Computed values

compound	space group	theory	remark	magnetic moment per atom [μB per atom]
RuB4	P42/nmc, tetragonal	r²SCAN	-	0.00
Ru4Nb5B	I4/mmm, tetragonal	r²SCAN	the magnetic order is undecided	0.03
Zr2HfN4	I-42d, tetragonal	r²SCAN	-	0.00
CuPdVP2	P21/m, monoclinic	r2SCAN+rVV10	-	0.00
Li2Zn6FeAlO14C2	Pc, monoclinic	r2SCAN+U	-	0.00
Zn2Ni2H	Cmce, orthorhombic	r²SCAN	-	0.00
KAu2As	I-42d	r2SCAN+rVV10	-	0.00
Ti5CN4	I4/m, tetragonal	r²SCAN	-	0.00
AlBe2Ge2N5	P21, monoclinic	r²SCAN	-	0.00
FeIn2SiSe6	P63/mcm	r2SCAN+rVV10	-	0.00
WCo4IrB2	P21/m	r²SCAN	the magnetic order is undecided	0.00
IrScBiO6	P312, trigonal	r2SCAN+rVV10	-	0.00
Ga	Immm, orthorhombic	r²SCAN	-	0.00
Mo2CoAs3	R-3m	r2SCAN+rVV10	the magnetic order is undecided	0.00
Co2Th	P4332, cubic	r²SCAN	-	0.65
WFe2O6	P-31m, trigonal	r²SCAN	-	0.00
MgHg3Te4	P-43m	r2SCAN+rVV10	-	0.00
Ag3As2	P3	r2SCAN+rVV10	-	0.00
LaPd2VO6	P42/mcm	r²SCAN	-	0.00
MoY2O5	Pnma, orthorhombic	r²SCAN	-	0.00
ZnPdNa	I4/mmm, tetragonal	r²SCAN	-	0.00
Zr3Nb4N8	P2/m	r²SCAN	-	0.00
Al3ZnPd3Co2	I4mm, tetragonal	r²SCAN	the magnetic order is undecided	0.00
Ir2SiO7	P21, monoclinic	r2SCAN+rVV10	-	0.00